[rev-vdW-DF2] atomic Zn adsorbed on Rh(111) precovered with 15.9 Zn per nm², 1.57 nm² cell: shortest bond from adsorbate Zn to surface Zn = 2.63 Å